Simulation summary

LDA predicts that ordered MgS₀.₈Te₀.₂ (I4̄m2) (+2% biaxial strain in the (001) plane) has a strain energy of 2.560 meV per atom and a mean in-plane stress σ∥ (positive = tensile) of 0.790 GPa.
TM gives Bi₂KMg₄Sb (P4/mmm) (+0.8% uniaxial strain along [001]) a strain energy of 0.202 meV per atom and a uniaxial stress (+ tensile, − compressive) of 0.300 GPa.
MACE-MPA-0 (machine-learned potential) predicts that HfTiSi (P4/nmm) (+2.4% uniaxial strain along [110], other dimensions held) has a strain energy of 8.677 meV per atom and a uniaxial stress (+ tensile, − compressive) of 6.573 GPa.
GGA-PBEsol gives AlIrTiZn (F4̄3m) (-3% uniaxial strain along [111]) a strain energy of 13.42 meV per atom and a uniaxial stress (+ tensile, − compressive) of -10.25 GPa.
SevenNet-0 (machine-learned potential) predicts that TaNbGe (Fmmm) (+2% uniaxial strain along [001], other dimensions held) has a strain energy of 4.499 meV per atom and a uniaxial stress (+ tensile, − compressive) of 4.087 GPa.
OFR2 predicts that RbLiZnS2 (C2/c) (+1.5% biaxial strain in the (100) plane) has a strain energy of 2.013 meV per atom and a mean in-plane stress σ∥ (positive = tensile) of 0.864 GPa.
r²SCAN predicts that ordered AlP₀.₅Sb₀.₅ (P3m1) (-1.5% uniaxial strain along [11-20]) has a strain energy of 1.899 meV per atom and a uniaxial stress (+ tensile, − compressive) of -1.641 GPa.
r²SCAN predicts that MgSe₃Te₂Zn₄ (Cm) (+2% biaxial strain in the (001) plane, other dimensions held) has a strain energy of 7.692 meV per atom and a mean in-plane stress σ∥ (positive = tensile) of 2.288 GPa.
r²SCAN gives BiCa₂OSbSr₂ (I4mm) (-2% uniaxial strain along [001]) a strain energy of 2.805 meV per atom and a uniaxial stress (+ tensile, − compressive) of -1.636 GPa.
GGA-PBEsol gives lonsdaleite germanium (-1.2% biaxial strain in the (11-20) plane) a strain energy of 3.299 meV per atom and a mean in-plane stress σ∥ (positive = tensile) of -1.933 GPa.
WC gives Mg₅O₆Zn (R32) (+0.5% biaxial strain in the (0001) plane) a strain energy of 0.451 meV per atom and a mean in-plane stress σ∥ (positive = tensile) of 1.250 GPa.
r²SCAN predicts that In4GaSb5 (Imm2) (+2.4% biaxial strain in the (001) plane) has a strain energy of 7.444 meV per atom and a mean in-plane stress σ∥ (positive = tensile) of 1.444 GPa.
r²SCAN gives wurtzite GaP (P63mc) (+3% biaxial strain in the (11-20) plane, other dimensions held) a strain energy of 22.85 meV per atom and a mean in-plane stress σ∥ (positive = tensile) of 5.831 GPa.
r²SCAN predicts that HgTe (mercury telluride) (F4̄3m) (-1.5% uniaxial strain along [110], other dimensions held) has a strain energy of 1.510 meV per atom and a uniaxial stress (+ tensile, − compressive) of -0.929 GPa.
Vashishta (force field) gives InP (indium phosphide) (+1.2% shear strain between [110] and [001]) a strain energy of 0.421 meV per atom and a shear stress component of 0.445 GPa.
SCAN+rVV10 predicts that H2HgNCl (Pmma) (+1% uniaxial strain along [010], other dimensions held) has a strain energy of 0.247 meV per atom and a uniaxial stress (+ tensile, − compressive) of 0.549 GPa.